Relaxed structures from a DFT study of these cases:
- a 2-atom Rh cluster on hydroxylated monoclinic HfO2(-111), with 2.3 terminal OH and 2.3 bridging OH per nm²
- a single Rh adatom on hydroxylated monoclinic HfO2(-111), with 2.3 terminal OH and 2.3 bridging OH per nm²
- a 3-atom Rh cluster on hydroxylated monoclinic HfO2(-111), with 2.3 terminal OH and 2.3 bridging OH per nm²
- a 4-atom Rh cluster on hydroxylated monoclinic HfO2(-111), with 2.3 terminal OH and 2.3 bridging OH per nm²
- a 5-atom Rh cluster on hydroxylated monoclinic HfO2(-111), with 2.3 terminal OH and 2.3 bridging OH per nm²
- a 6-atom Rh cluster on hydroxylated monoclinic HfO2(-111), with 2.3 terminal OH and 2.3 bridging OH per nm²

They can include metastable forms and reference structures, such as a clean host or a free molecule. Learned potentials proposed many of the starting structures, and made any amorphous part.

A slab (H12Hf36O78Rh3, net moment 3 μB), relaxed in rev-vdW-DF2 with the first 45 atoms held:
129
Lattice="11.8704 0 0 -4.9449 11.0328 0 0 0 29.8" pbc="T T F"
H 5.752 0.768 2.002
H 0.146 4.445 2.002
H 6.412 8.123 2.002
O 6.536 0.736 2.554
O 0.931 4.414 2.554
O 7.197 8.091 2.554
H 7.313 2.318 2.788
H 1.708 5.995 2.788
H -3.897 9.673 2.788
O 7.826 3.063 3.194
O 2.221 6.74 3.194
O -3.384 10.418 3.194
O 10.59 0.437 3.717
O 4.985 4.115 3.717
O -0.62 7.792 3.717
O 4.18 0.523 3.891
O -1.425 4.201 3.891
O 4.84 7.878 3.891
O 1.743 1.993 4.308
Hf 9.5 2.306 4.263
O 8.008 5.67 4.308
Hf 3.895 5.984 4.263
O 2.403 9.348 4.308
Hf -1.71 9.662 4.263
Hf 6.26 0.164 4.484
O 8.253 0.694 4.527
Hf 3.756 2.563 4.467
Hf 0.655 3.842 4.484
O 2.648 4.372 4.527
Hf -1.849 6.241 4.467
Hf 6.92 7.519 4.484
O -2.957 8.05 4.527
Hf 4.416 9.918 4.467
Hf 0.508 0.409 4.787
Hf 6.773 4.087 4.787
Hf 1.168 7.764 4.787
O 5.818 2.115 5.187
O 0.212 5.793 5.187
O 6.478 9.47 5.187
O -0.556 2.245 5.378
O 5.71 5.923 5.378
O 0.105 9.6 5.378
O 8.502 3.201 5.728
O 2.897 6.879 5.728
O -2.708 10.556 5.728
O -1.914 6.433 6.445
O 3.703 2.777 6.451
O 4.349 10.124 6.451
O 6.623 0.152 6.81
O 1.007 3.825 6.815
O 7.273 7.501 6.796
O 0.201 0.301 6.958
O 6.471 3.968 6.96
O 0.869 7.652 6.953
Hf 5.493 1.978 7.314
Hf -0.114 5.652 7.313
Hf 6.149 9.332 7.303
O 4.226 0.411 7.63
Hf -0.275 2.28 7.615
Hf 6 5.952 7.572
O 4.882 7.761 7.64
Hf 0.396 9.632 7.569
O 9.613 1.673 7.703
O -1.387 4.089 7.659
O 4.024 5.343 7.694
O -1.582 9.037 7.684
Hf 8.506 3.486 7.778
Hf 2.904 7.156 7.771
Hf -2.705 10.842 7.756
Hf 8.356 0.111 8.034
Hf 2.75 3.79 8.024
Hf -2.853 7.478 8.004
O 1.791 1.793 8.362
O 8.026 5.469 8.391
O 2.432 9.136 8.393
O 1.631 5.621 8.543
O -3.984 9.313 8.522
O 7.222 1.946 8.575
O 4.549 2.972 8.906
O -1.043 6.704 8.86
O 5.208 10.339 8.882
O 5.951 6.183 9.624
O 0.389 9.912 9.619
O -0.278 2.479 9.653
O -2.398 10.863 9.943
O 8.806 3.506 9.975
O 3.204 7.172 9.966
O -3.188 7.368 10.089
O 2.416 3.644 10.151
O 3.079 11.001 10.153
Hf 1.484 1.648 10.499
Hf 2.147 9.015 10.546
Hf 7.724 5.355 10.554
O 0.001 5.07 10.757
Hf -1.106 6.915 10.831
O 6.262 8.698 10.796
O 5.639 1.391 10.924
Hf 7.623 1.952 10.888
Hf 4.487 3.195 10.876
Hf 1.965 5.594 10.892
Hf -3.614 9.265 10.871
Hf 5.163 10.494 10.855
O 0.908 7.457 11.041
O 0.256 0.056 11.099
O 6.495 3.77 11.077
Hf 4.996 7.102 11.119
Hf -0.597 10.811 11.102
Hf -1.296 3.543 11.187
O 9.661 1.425 11.499
O 4.014 5.215 11.538
O -2.357 5.444 11.527
O -1.543 8.936 11.485
O 3.277 1.622 11.621
O 3.92 8.973 11.649
O 0.524 2.555 12.191
O 6.684 6.362 12.173
O 1.088 10.019 12.188
H 7.212 7.124 12.576
H 0.164 1.818 12.731
H 1.64 10.676 12.665
O 7.973 8.634 12.801
O 1.564 5.198 12.902
O 7.518 1.556 12.976
Rh 9.428 2.558 13.324
H -3.099 8.567 13.351
H 6.808 1.975 13.492
H 2.347 5.126 13.474
Rh -0.319 4.059 13.686
Rh 9.515 4.545 14.654

A slab (H12Hf36O78Rh4, net moment 2 μB), relaxed in r2SCAN+rVV10 with the first 45 atoms held:
130
Lattice="11.8704 0 0 -4.9449 11.0328 0 0 0 29.8" pbc="T T F"
H 5.752 0.768 2.002
H 0.146 4.445 2.002
H 6.412 8.123 2.002
O 6.536 0.736 2.554
O 0.931 4.414 2.554
O 7.197 8.091 2.554
H 7.313 2.318 2.788
H 1.708 5.995 2.788
H -3.897 9.673 2.788
O 7.826 3.063 3.194
O 2.221 6.74 3.194
O -3.384 10.418 3.194
O 10.59 0.437 3.717
O 4.985 4.115 3.717
O -0.62 7.792 3.717
O 4.18 0.523 3.891
O -1.425 4.201 3.891
O 4.84 7.878 3.891
O 1.743 1.993 4.308
Hf 9.5 2.306 4.263
O 8.008 5.67 4.308
Hf 3.895 5.984 4.263
O 2.403 9.348 4.308
Hf -1.71 9.662 4.263
Hf 6.26 0.164 4.484
O 8.253 0.694 4.527
Hf 3.756 2.563 4.467
Hf 0.655 3.842 4.484
O 2.648 4.372 4.527
Hf -1.849 6.241 4.467
Hf 6.92 7.519 4.484
O -2.957 8.05 4.527
Hf 4.416 9.918 4.467
Hf 0.508 0.409 4.787
Hf 6.773 4.087 4.787
Hf 1.168 7.764 4.787
O 5.818 2.115 5.187
O 0.212 5.793 5.187
O 6.478 9.47 5.187
O -0.556 2.245 5.378
O 5.71 5.923 5.378
O 0.105 9.6 5.378
O 8.502 3.201 5.728
O 2.897 6.879 5.728
O -2.708 10.556 5.728
O 3.702 2.77 6.44
O -1.902 6.44 6.436
O 4.354 10.117 6.43
O 6.612 0.153 6.788
O 1.008 3.836 6.807
O 7.272 7.503 6.787
O 0.202 0.307 6.947
O 6.463 3.971 6.941
O 0.869 7.648 6.942
Hf 5.494 1.981 7.297
Hf -0.116 5.657 7.302
Hf 6.158 9.335 7.285
Hf 5.992 5.954 7.538
Hf 0.388 9.632 7.544
O 4.229 0.416 7.62
Hf -0.284 2.291 7.616
O -1.383 4.092 7.607
O 4.886 7.763 7.618
O 9.617 1.677 7.688
O 4.007 5.353 7.672
Hf 2.909 7.168 7.746
O -1.583 9.039 7.677
Hf -2.702 10.859 7.745
Hf 8.52 3.501 7.755
Hf 8.359 0.11 7.979
Hf 2.752 3.785 7.992
Hf -2.844 7.472 7.983
O 1.767 1.805 8.348
O 8.017 5.478 8.345
O 2.426 9.144 8.345
O 7.232 1.951 8.52
O -3.972 9.322 8.486
O 1.624 5.625 8.551
O 5.197 10.338 8.823
O 4.554 2.997 8.871
O -1.033 6.673 8.86
O -0.29 2.559 9.65
O 5.949 6.163 9.581
O 0.385 9.895 9.58
O 8.803 3.532 9.896
O 3.205 7.203 9.91
O -2.398 10.886 9.904
O -3.19 7.384 10.044
O 2.424 3.658 10.106
O 3.072 10.984 10.08
Hf 1.43 1.673 10.489
Hf 7.684 5.335 10.493
Hf 2.145 9.049 10.496
O 6.265 8.706 10.717
O 5.624 1.408 10.806
Hf 7.649 1.937 10.767
Hf 4.474 3.192 10.834
Hf 2.011 5.605 10.78
Hf -1.079 6.993 10.829
Hf -3.614 9.28 10.776
Hf 5.164 10.525 10.78
O 0.246 0.047 10.971
O 0.006 5.08 10.964
Hf 4.993 7.146 11.036
O 0.941 7.463 10.994
Hf -0.6 10.853 11.027
O 6.485 3.765 11.129
O 9.695 1.445 11.31
Hf -1.378 3.436 11.311
O 4.027 5.247 11.425
O -2.367 5.481 11.369
O -1.547 8.976 11.421
O 3.257 1.657 11.572
O 3.925 8.997 11.585
O 0.447 2.538 12.125
O 6.65 6.42 12.12
O 1.073 10.063 12.108
H 7.149 7.215 12.47
H 1.567 10.782 12.546
H 0.919 3.105 12.748
O 7.988 8.62 12.714
O 7.435 1.466 12.831
O 1.775 5.19 12.843
Rh 8.077 3.547 12.936
H 8.249 1.116 13.211
Rh -0.302 5.313 13.214
H -3.099 8.643 13.273
Rh 9.127 5.751 13.426
H 2.504 5.232 13.466
Rh 10.096 3.652 14.271

A slab (H12Hf36O78Rh4), relaxed in r2SCAN+rVV10 with the first 45 atoms held:
130
Lattice="11.8704 0 0 -4.9449 11.0328 0 0 0 29.8" pbc="T T F"
H 5.752 0.768 2.002
H 0.146 4.445 2.002
H 6.412 8.123 2.002
O 6.536 0.736 2.554
O 0.931 4.414 2.554
O 7.197 8.091 2.554
H 7.313 2.318 2.788
H 1.708 5.995 2.788
H -3.897 9.673 2.788
O 7.826 3.063 3.194
O 2.221 6.74 3.194
O -3.384 10.418 3.194
O 10.59 0.437 3.717
O 4.985 4.115 3.717
O -0.62 7.792 3.717
O 4.18 0.523 3.891
O -1.425 4.201 3.891
O 4.84 7.878 3.891
O 1.743 1.993 4.308
Hf 9.5 2.306 4.263
O 8.008 5.67 4.308
Hf 3.895 5.984 4.263
O 2.403 9.348 4.308
Hf -1.71 9.662 4.263
Hf 6.26 0.164 4.484
O 8.253 0.694 4.527
Hf 3.756 2.563 4.467
Hf 0.655 3.842 4.484
O 2.648 4.372 4.527
Hf -1.849 6.241 4.467
Hf 6.92 7.519 4.484
O -2.957 8.05 4.527
Hf 4.416 9.918 4.467
Hf 0.508 0.409 4.787
Hf 6.773 4.087 4.787
Hf 1.168 7.764 4.787
O 5.818 2.115 5.187
O 0.212 5.793 5.187
O 6.478 9.47 5.187
O -0.556 2.245 5.378
O 5.71 5.923 5.378
O 0.105 9.6 5.378
O 8.502 3.201 5.728
O 2.897 6.879 5.728
O -2.708 10.556 5.728
O 3.695 2.777 6.438
O -1.895 6.456 6.436
O 4.361 10.117 6.424
O 6.606 0.155 6.772
O 1.016 3.842 6.802
O 7.274 7.495 6.792
O 0.209 0.303 6.934
O 6.465 3.98 6.943
O 0.861 7.644 6.949
Hf 5.485 1.98 7.289
Hf -0.109 5.66 7.304
Hf 6.154 9.325 7.287
Hf -0.269 2.284 7.535
Hf 0.394 9.632 7.543
O 4.221 0.408 7.607
O -1.382 4.094 7.594
Hf 5.99 5.955 7.586
O 4.887 7.766 7.62
O 9.628 1.692 7.67
O 4.009 5.357 7.689
O -1.576 9.023 7.701
Hf -2.699 10.842 7.748
Hf 8.506 3.504 7.75
Hf 2.911 7.172 7.764
Hf 8.359 0.136 7.946
Hf 2.753 3.801 8.011
Hf -2.855 7.461 7.987
O 2.439 9.158 8.313
O 1.767 1.79 8.351
O 8.036 5.474 8.352
O 7.226 1.96 8.492
O -3.975 9.3 8.496
O 1.629 5.641 8.566
O 5.223 10.385 8.807
O 4.539 2.981 8.858
O -1.084 6.615 8.875
O -0.272 2.591 9.566
O 5.966 6.164 9.616
O 0.415 9.935 9.573
O 8.802 3.509 9.914
O 3.24 7.267 9.946
O -2.404 10.859 9.911
O 8.038 0.011 10.024
O 2.416 3.659 10.11
O -3.195 7.332 10.091
Hf 1.483 1.688 10.489
Hf 7.693 5.337 10.508
Hf 2.177 9.096 10.47
O 5.599 1.348 10.771
Hf 7.585 1.91 10.809
Hf 4.495 3.158 10.819
Hf -1.175 6.883 10.831
O 0.836 7.51 10.826
O 6.239 8.765 10.754
Hf -3.64 9.266 10.811
Hf 5.214 10.661 10.753
Hf 1.989 5.636 10.862
O 0.27 0.103 10.968
Hf -1.266 3.47 11.045
O 6.508 3.723 11.035
O 0.015 5.106 10.958
Hf -0.63 10.801 11.026
Hf 4.986 7.181 11.159
O 9.665 1.597 11.418
O 4.102 5.161 11.377
O -1.561 8.908 11.411
O 3.254 1.627 11.568
O -2.369 5.314 11.569
O 3.967 9.261 11.576
O 0.384 2.611 12.085
O 6.736 6.362 12.093
O 0.987 9.988 12.176
H 1.019 3.249 12.503
H 7.222 7.087 12.554
H 1.535 10.721 12.586
O 7.325 1.187 12.705
O 1.97 4.549 12.821
Rh 1.609 7.803 12.812
O -3.917 8.739 12.75
Rh 3.375 6.116 13.184
H 8.113 1.145 13.255
H -3.142 8.733 13.319
H 1.281 4.915 13.393
Rh 4.044 8.503 13.518
Rh 2.602 7.467 15.06

A slab (H12Hf36O78Rh4), relaxed in r2SCAN+rVV10 with the first 45 atoms held:
130
Lattice="11.8704 0 0 -4.9449 11.0328 0 0 0 29.8" pbc="T T F"
H 5.752 0.768 2.002
H 0.146 4.445 2.002
H 6.412 8.123 2.002
O 6.536 0.736 2.554
O 0.931 4.414 2.554
O 7.197 8.091 2.554
H 7.313 2.318 2.788
H 1.708 5.995 2.788
H -3.897 9.673 2.788
O 7.826 3.063 3.194
O 2.221 6.74 3.194
O -3.384 10.418 3.194
O 10.59 0.437 3.717
O 4.985 4.115 3.717
O -0.62 7.792 3.717
O 4.18 0.523 3.891
O -1.425 4.201 3.891
O 4.84 7.878 3.891
O 1.743 1.993 4.308
Hf 9.5 2.306 4.263
O 8.008 5.67 4.308
Hf 3.895 5.984 4.263
O 2.403 9.348 4.308
Hf -1.71 9.662 4.263
Hf 6.26 0.164 4.484
O 8.253 0.694 4.527
Hf 3.756 2.563 4.467
Hf 0.655 3.842 4.484
O 2.648 4.372 4.527
Hf -1.849 6.241 4.467
Hf 6.92 7.519 4.484
O -2.957 8.05 4.527
Hf 4.416 9.918 4.467
Hf 0.508 0.409 4.787
Hf 6.773 4.087 4.787
Hf 1.168 7.764 4.787
O 5.818 2.115 5.187
O 0.212 5.793 5.187
O 6.478 9.47 5.187
O -0.556 2.245 5.378
O 5.71 5.923 5.378
O 0.105 9.6 5.378
O 8.502 3.201 5.728
O 2.897 6.879 5.728
O -2.708 10.556 5.728
O 3.693 2.786 6.442
O -1.883 6.456 6.442
O 4.368 10.154 6.424
O 6.606 0.169 6.784
O 1.031 3.851 6.825
O 7.284 7.501 6.785
O 0.198 0.301 6.936
O 6.468 3.987 6.952
O 0.87 7.639 6.959
Hf 5.464 1.994 7.319
Hf -0.098 5.653 7.302
Hf 6.153 9.336 7.287
Hf -0.269 2.295 7.535
O 4.872 7.778 7.537
Hf 0.392 9.642 7.536
O 4.212 0.394 7.579
O -1.383 4.097 7.564
Hf 5.989 5.97 7.576
O 9.633 1.697 7.698
Hf 8.509 3.513 7.747
O 4.017 5.362 7.718
Hf 2.921 7.189 7.74
O -1.575 9.007 7.697
Hf -2.7 10.829 7.749
Hf 8.357 0.138 7.96
Hf -2.852 7.458 7.991
Hf 2.797 3.769 8.063
O 1.738 1.774 8.348
O 2.433 9.19 8.305
O 8.037 5.483 8.352
O 7.234 1.973 8.51
O -3.987 9.292 8.498
O 1.646 5.631 8.612
O 5.187 10.345 8.837
O 4.493 2.899 8.89
O -1.058 6.577 8.9
O -0.275 2.652 9.582
O 6.034 6.377 9.574
O 0.402 9.918 9.569
O 8.844 3.546 9.908
O 3.248 7.325 9.851
O -2.395 10.825 9.88
O 8.029 0.038 10.072
O -3.154 7.364 10.095
O 2.379 3.605 10.176
Hf 1.452 1.663 10.455
Hf 7.705 5.408 10.485
Hf 2.164 9.079 10.452
Hf 7.593 1.989 10.747
Hf 2.071 5.694 10.747
O 5.621 1.349 10.85
O 6.502 3.801 10.83
Hf -1.086 6.899 10.847
O 6.238 8.795 10.796
Hf -3.634 9.282 10.801
Hf 5.15 10.618 10.791
O 0.225 0.112 10.935
O 0.914 7.492 10.876
Hf 4.498 3.143 10.992
O 4.149 5.234 10.98
Hf -1.252 3.495 11.079
Hf 4.953 7.234 11.124
Hf -0.599 10.763 11.065
O 0.125 5.115 11.166
O 9.633 1.619 11.442
O -1.526 8.899 11.444
O -2.338 5.341 11.544
O 3.146 1.406 11.602
O 3.917 9.148 11.571
O 0.396 2.596 12.145
O 6.673 6.405 12.104
O 1.099 9.988 12.133
O 3.107 6.738 12.501
H 7.188 7.129 12.539
H 0.967 3.236 12.602
H 1.573 10.684 12.612
O -3.888 8.747 12.744
O 7.312 1.916 12.838
Rh 3.907 4.811 13.045
H 2.701 7.38 13.093
H 8.136 1.871 13.334
H -3.09 8.714 13.278
Rh 3.41 2.367 13.436
Rh 5.727 3.127 13.751
Rh 4.102 3.809 15.291

A slab (H12Hf36O78Rh4, net moment 2 μB), relaxed in r2SCAN+rVV10 with the first 45 atoms held:
130
Lattice="11.8704 0 0 -4.9449 11.0328 0 0 0 29.8" pbc="T T F"
H 5.752 0.768 2.002
H 0.146 4.445 2.002
H 6.412 8.123 2.002
O 6.536 0.736 2.554
O 0.931 4.414 2.554
O 7.197 8.091 2.554
H 7.313 2.318 2.788
H 1.708 5.995 2.788
H -3.897 9.673 2.788
O 7.826 3.063 3.194
O 2.221 6.74 3.194
O -3.384 10.418 3.194
O 10.59 0.437 3.717
O 4.985 4.115 3.717
O -0.62 7.792 3.717
O 4.18 0.523 3.891
O -1.425 4.201 3.891
O 4.84 7.878 3.891
O 1.743 1.993 4.308
Hf 9.5 2.306 4.263
O 8.008 5.67 4.308
Hf 3.895 5.984 4.263
O 2.403 9.348 4.308
Hf -1.71 9.662 4.263
Hf 6.26 0.164 4.484
O 8.253 0.694 4.527
Hf 3.756 2.563 4.467
Hf 0.655 3.842 4.484
O 2.648 4.372 4.527
Hf -1.849 6.241 4.467
Hf 6.92 7.519 4.484
O -2.957 8.05 4.527
Hf 4.416 9.918 4.467
Hf 0.508 0.409 4.787
Hf 6.773 4.087 4.787
Hf 1.168 7.764 4.787
O 5.818 2.115 5.187
O 0.212 5.793 5.187
O 6.478 9.47 5.187
O -0.556 2.245 5.378
O 5.71 5.923 5.378
O 0.105 9.6 5.378
O 8.502 3.201 5.728
O 2.897 6.879 5.728
O -2.708 10.556 5.728
O 3.697 2.765 6.429
O -1.902 6.453 6.437
O 4.362 10.121 6.438
O 6.618 0.148 6.789
O 1.011 3.835 6.788
O 7.274 7.511 6.807
O 0.205 0.296 6.941
O 6.469 3.982 6.948
O 0.858 7.652 6.939
Hf 5.501 1.976 7.285
Hf -0.111 5.659 7.294
Hf 6.145 9.335 7.308
Hf -0.27 2.28 7.543
Hf 0.389 9.633 7.535
O 4.223 0.41 7.603
O -1.381 4.093 7.596
Hf 5.987 5.966 7.613
O 4.883 7.765 7.596
O 9.633 1.678 7.693
Hf 8.51 3.5 7.745
O 4.016 5.356 7.691
O -1.594 9.032 7.68
Hf -2.698 10.85 7.743
Hf 2.916 7.182 7.753
Hf 8.373 0.11 7.998
Hf 2.757 3.795 7.978
Hf -2.855 7.465 7.986
O 1.769 1.794 8.34
O 8.042 5.479 8.345
O 2.409 9.152 8.348
O 7.239 1.958 8.499
O 1.629 5.639 8.521
O -3.98 9.309 8.54
O 4.542 2.982 8.825
O -1.064 6.66 8.862
O 5.218 10.324 8.877
O -0.268 2.574 9.571
O 5.985 6.221 9.645
O 0.354 9.87 9.576
O 8.816 3.529 9.903
O 3.217 7.233 9.897
O -2.394 10.889 9.903
O 8.026 0.01 10.069
O 2.417 3.642 10.077
O -3.19 7.341 10.102
Hf 1.49 1.709 10.485
Hf 7.703 5.346 10.488
Hf 2.07 9.011 10.492
O 5.61 1.358 10.733
Hf 7.601 1.925 10.777
Hf 4.507 3.175 10.781
O 0.022 5.095 10.821
Hf 2.042 5.631 10.765
Hf -1.145 6.872 10.821
Hf -3.595 9.297 10.765
O 0.271 0.128 10.931
Hf 5.194 10.674 10.865
Hf -1.254 3.505 11.029
O 6.517 3.728 10.985
O 0.848 7.462 11.05
O 6.272 8.745 10.954
Hf -0.614 10.831 11.032
O 4.095 5.13 11.315
Hf 4.905 7.112 11.296
O 9.671 1.627 11.423
O -1.57 8.923 11.398
O 3.887 9.141 11.462
O 3.265 1.651 11.581
O -2.349 5.333 11.572
O 0.417 2.705 12.104
O 6.738 6.238 12.131
O 1.036 10.103 12.127
H 0.91 3.429 12.538
H 1.534 10.904 12.467
O 7.342 1.253 12.719
H 7.196 6.851 12.72
O 1.81 5.119 12.827
O -3.772 9.062 12.843
Rh 2.365 7.211 12.927
H 8.146 1.259 13.249
H 2.638 4.801 13.205
Rh 6.042 9.249 13.222
Rh 3.466 9.464 13.349
H -3.025 9.096 13.444
Rh 4.533 7.378 14.002

A slab (H12Hf36O78Rh4, net moment 2 μB), relaxed in r2SCAN+rVV10 with the first 45 atoms held:
130
Lattice="11.8704 0 0 -4.9449 11.0328 0 0 0 29.8" pbc="T T F"
H 5.752 0.768 2.002
H 0.146 4.445 2.002
H 6.412 8.123 2.002
O 6.536 0.736 2.554
O 0.931 4.414 2.554
O 7.197 8.091 2.554
H 7.313 2.318 2.788
H 1.708 5.995 2.788
H -3.897 9.673 2.788
O 7.826 3.063 3.194
O 2.221 6.74 3.194
O -3.384 10.418 3.194
O 10.59 0.437 3.717
O 4.985 4.115 3.717
O -0.62 7.792 3.717
O 4.18 0.523 3.891
O -1.425 4.201 3.891
O 4.84 7.878 3.891
O 1.743 1.993 4.308
Hf 9.5 2.306 4.263
O 8.008 5.67 4.308
Hf 3.895 5.984 4.263
O 2.403 9.348 4.308
Hf -1.71 9.662 4.263
Hf 6.26 0.164 4.484
O 8.253 0.694 4.527
Hf 3.756 2.563 4.467
Hf 0.655 3.842 4.484
O 2.648 4.372 4.527
Hf -1.849 6.241 4.467
Hf 6.92 7.519 4.484
O -2.957 8.05 4.527
Hf 4.416 9.918 4.467
Hf 0.508 0.409 4.787
Hf 6.773 4.087 4.787
Hf 1.168 7.764 4.787
O 5.818 2.115 5.187
O 0.212 5.793 5.187
O 6.478 9.47 5.187
O -0.556 2.245 5.378
O 5.71 5.923 5.378
O 0.105 9.6 5.378
O 8.502 3.201 5.728
O 2.897 6.879 5.728
O -2.708 10.556 5.728
O 3.701 2.781 6.435
O -1.904 6.468 6.428
O 4.372 10.136 6.436
O 6.61 0.159 6.786
O 1.011 3.824 6.793
O 7.29 7.514 6.804
O 0.215 0.296 6.947
O 6.474 3.979 6.942
O 0.853 7.66 6.948
Hf 5.483 1.99 7.29
Hf -0.12 5.66 7.311
Hf 6.157 9.326 7.293
Hf -0.269 2.28 7.537
O 4.213 0.421 7.597
O -1.388 4.072 7.562
Hf 5.991 5.967 7.56
O 4.89 7.773 7.569
Hf 0.397 9.638 7.566
O 9.626 1.671 7.692
Hf 8.517 3.497 7.74
O 4.025 5.368 7.674
O -1.578 9.037 7.747
Hf -2.693 10.857 7.748
Hf 2.898 7.187 7.751
Hf 8.357 0.106 7.981
Hf 2.752 3.823 7.998
Hf -2.828 7.446 8.015
O 2.428 9.175 8.336
O 1.78 1.804 8.361
O 8.03 5.475 8.361
O 7.229 1.947 8.516
O 1.645 5.633 8.501
O -3.982 9.314 8.558
O 4.548 3.02 8.85
O -1.157 6.532 8.848
O 5.209 10.321 8.869
O -0.273 2.557 9.568
O 5.989 6.232 9.599
O 0.418 10.036 9.587
O 3.313 7.255 9.836
O 8.818 3.505 9.884
O -2.401 10.908 9.934
O 2.437 3.717 10.109
O 3.104 11.019 10.094
O -3.16 7.362 10.162
O 0.819 7.503 10.39
Hf 1.475 1.731 10.495
Hf 7.746 5.361 10.496
Hf 2.123 9.032 10.51
Hf 7.604 1.959 10.74
O 5.604 1.475 10.758
Hf 4.487 3.28 10.807
O 0.033 5.038 10.798
Hf 1.982 5.741 10.833
Hf -3.642 9.325 10.76
Hf 5.151 10.593 10.821
Hf -1.076 6.829 10.89
O 6.272 8.787 10.894
O 0.238 0.124 10.981
Hf -1.264 3.459 11.045
O 6.525 3.795 10.992
Hf -0.589 10.955 11.02
Hf 4.982 7.156 11.095
O 9.651 1.577 11.423
O -1.516 9.021 11.425
O 4.062 5.264 11.463
O 3.265 1.725 11.572
O 9.513 5.237 11.566
O 3.93 9.055 11.674
O 0.393 2.654 12.109
O 6.722 6.356 12.118
O 1.125 10.303 12.126
H 6.633 0.104 12.48
H 0.918 3.373 12.544
H 7.286 7.017 12.551
O 7.303 1.33 12.71
Rh 2.797 7.503 12.796
O -3.61 8.857 12.832
O 1.695 4.835 12.856
H 8.11 1.23 13.223
Rh 0.389 6.458 13.241
Rh -1.543 8.2 13.246
H 2.498 4.79 13.387
Rh 0.832 8.781 13.493
H 7.576 9.071 13.471

A slab (H12Hf36O78Rh4, net moment 2 μB), relaxed in r2SCAN+rVV10 with the first 45 atoms held:
130
Lattice="11.8704 0 0 -4.9449 11.0328 0 0 0 29.8" pbc="T T F"
H 5.752 0.768 2.002
H 0.146 4.445 2.002
H 6.412 8.123 2.002
O 6.536 0.736 2.554
O 0.931 4.414 2.554
O 7.197 8.091 2.554
H 7.313 2.318 2.788
H 1.708 5.995 2.788
H -3.897 9.673 2.788
O 7.826 3.063 3.194
O 2.221 6.74 3.194
O -3.384 10.418 3.194
O 10.59 0.437 3.717
O 4.985 4.115 3.717
O -0.62 7.792 3.717
O 4.18 0.523 3.891
O -1.425 4.201 3.891
O 4.84 7.878 3.891
O 1.743 1.993 4.308
Hf 9.5 2.306 4.263
O 8.008 5.67 4.308
Hf 3.895 5.984 4.263
O 2.403 9.348 4.308
Hf -1.71 9.662 4.263
Hf 6.26 0.164 4.484
O 8.253 0.694 4.527
Hf 3.756 2.563 4.467
Hf 0.655 3.842 4.484
O 2.648 4.372 4.527
Hf -1.849 6.241 4.467
Hf 6.92 7.519 4.484
O -2.957 8.05 4.527
Hf 4.416 9.918 4.467
Hf 0.508 0.409 4.787
Hf 6.773 4.087 4.787
Hf 1.168 7.764 4.787
O 5.818 2.115 5.187
O 0.212 5.793 5.187
O 6.478 9.47 5.187
O -0.556 2.245 5.378
O 5.71 5.923 5.378
O 0.105 9.6 5.378
O 8.502 3.201 5.728
O 2.897 6.879 5.728
O -2.708 10.556 5.728
O 3.721 2.777 6.441
O -1.898 6.476 6.424
O 4.352 10.142 6.442
O 6.637 0.172 6.825
O 1.019 3.822 6.785
O 7.267 7.524 6.784
O 0.858 7.656 6.937
O 0.202 0.308 6.951
O 6.474 3.961 6.958
Hf 5.506 1.973 7.301
Hf -0.113 5.657 7.286
Hf 6.123 9.348 7.32
O -1.394 4.099 7.534
Hf 5.997 5.964 7.535
Hf 0.392 9.65 7.535
O 4.221 0.417 7.559
Hf -0.276 2.292 7.575
O 4.871 7.748 7.577
O 9.622 1.684 7.719
Hf 8.525 3.511 7.739
O 4.03 5.328 7.697
Hf 2.905 7.151 7.749
O -1.576 9.051 7.699
Hf -2.701 10.867 7.748
Hf 2.753 3.78 7.99
Hf -2.854 7.493 7.96
Hf 8.403 0.09 8.063
O 8.039 5.511 8.305
O 2.399 9.13 8.35
O 1.771 1.804 8.352
O 1.617 5.614 8.497
O -3.976 9.326 8.51
O 7.25 1.952 8.611
O -1.079 6.666 8.836
O 4.546 2.895 8.899
O 5.151 10.25 8.892
O -0.229 2.7 9.571
O 6.009 6.245 9.565
O 0.386 10.012 9.582
O 8.854 3.644 9.849
O 3.212 7.146 9.878
O -2.364 10.899 9.906
O 2.451 3.686 10.094
O -3.181 7.391 10.073
O 3.043 10.96 10.181
Hf 7.771 5.399 10.45
Hf 1.441 1.727 10.486
Hf 2.113 9.016 10.455
Hf 7.673 2.014 10.743
Hf -3.617 9.343 10.747
O 0.239 0.123 10.83
Hf 4.518 3.22 10.844
O -0.025 5.117 10.798
Hf 1.972 5.604 10.799
Hf -1.116 6.936 10.791
O 6.515 3.816 10.863
O 0.884 7.468 10.931
O 6.279 8.703 10.851
O 9.764 1.559 10.981
Hf 5.158 10.498 11.001
Hf -1.31 3.553 11.119
Hf 5.008 7.082 11.064
Hf -0.592 10.849 11.081
O 5.731 1.439 11.174
O 4.08 5.219 11.445
O -1.575 8.974 11.441
O 3.268 1.661 11.543
O -2.348 5.463 11.569
O 3.799 8.75 11.608
O 0.41 2.725 12.103
O 6.704 6.306 12.131
O 1.057 9.948 12.145
O 8.675 3.04 12.496
H 0.924 3.449 12.538
H 7.18 7.005 12.605
H 1.629 10.59 12.6
O 1.715 5.074 12.743
O -3.898 9.25 12.835
Rh 9.534 1.145 13.045
H 8.258 3.664 13.099
H 2.513 5.046 13.279
H -3.072 9.208 13.329
Rh 4.044 9.74 13.418
Rh 6.384 10.447 13.774
Rh 9.703 0.128 15.279
